Calculated properties

r²SCAN ΔSCF on r²SCAN+rVV10 geometries run on W(110) surface with a 1/2 ML (2×1) oxygen overlayer in threefold sites, surface W atom (bonded to 2 O and 10 W, and to Zn of the adsorbate; 1.2 Å below the adsorbate-free surface's top heavy atom) beside the adsorbed product of the step ZnEt2 → ZnEt* + Et*, θ = 0.88 nm⁻² (remark: its lab check passed, but had no case like this; the product may have lower forms) finished: core-level W 4f7/2 binding energy (from the Fermi level, calibrated to one measured line) = 31.71 eV, core-level W 4f7/2 binding-energy shift (relative to the substrate's own line) = 0.32 eV, initial-state part of the W 4f7/2 shift (relative to the substrate's own line) = 0.41 eV, final-state (screening) part of the W 4f7/2 shift (relative to the substrate's own line) = -0.09 eV